Computed values

Q: What does r2SCAN+rVV10 give for the band of the O-H stretch of OH bonded to Hf (the lower in wavenumber of 2 such; one mode per cell) at the reacting site after the step Hf-O-H* + SiH(NMe2)3 → Hf-O-SiH(NMe2)2* + HNMe2 (earlier: HfCl4 binds at O-H and loses Cl as HCl, then H2O replaces the grafted group's Cl with OH, releasing HCl (three times)) on α-cristobalite SiO₂(101) with a single-silanol density of 4.9 nm⁻² (1.6 nm² cell) (remark: not checked against measurements; the product may have lower forms)?
A: The integrated IR absorption intensity per cell, polarised along the surface normal is 7.3 km/mol.

Task: estimate the PBEsol result for the band of the twist of CH2 bonded to N and Ru (mixed with the rock of CH2 bonded to N and Ru; rock of CH3 bonded to N; one mode per cell) at the reacting site after the step NMe2* → MeN=CH2* + H* (earlier: NMe2 is adsorbed alone) on bare Ru(0001) (1.0 nm² cell) (remark: not checked against measurements; the product may have lower forms).
Answer: integrated IR absorption intensity per cell, polarised along the surface normal 0.2 km/mol